First-principles data

Al8Os2Re3W3 (P4mm)
functional: DFT (r2SCAN)
volume: 14.4 Å³ per atom

Be5Co (F-43m)
functional: DFT (r2SCAN)
shear modulus: 145 GPa
Young's modulus: 332 GPa

MoMnTeO6 (P21212)
functional: r2SCAN+U+rVV10
formation energy: -1.74 eV per atom

RhEu2Si (Amm2)
functional: r2SCAN+U
energy of the trivalent state above the divalent one: 0.55 eV per ion
shrinkage in volume from the divalent to the trivalent state: 13.3 %